{"formula": "InPd7", "sg": "I4/mmm", "xc": "r2SCAN", "remark": "metallic, and in good metals electrons carry most of the heat", "bulk-to-shear modulus ratio": 4.25, "compressional wave velocity [km/s]": 4.43, "transverse wave speed cT [km/s]": 1.88, "Debye velocity [km/s]": 2.12, "Debye temperature TD [K]": 254, "theoretical minimum κL [W/m-K]": 0.73}
{"formula": "Nb2MnRa3O9", "sg": "P-3m1", "xc": "r²SCAN+U", "Weiss temperature θW [K]": -19}